Calculated properties

Compound  Space group  Case  Theory  Remark  Mean outward shift of the defect site's first shell of neighbours [Å]  Largest shift of a host atom [Å]
BaLaPd2Sb2  P-3m1  neutral palladium-on-lanthanum antisite, 24-atom supercell  DFT (r2SCAN)  doubtful: a reported test of magnetic order or of stability may not show what is said of it  -0.129  0.932
LaYMn4Si4  P4/mmm  neutral manganese-on-silicon antisite (5-fold site), 30-atom supercell  DFT (r2SCAN)  doubtful  0.031  0.050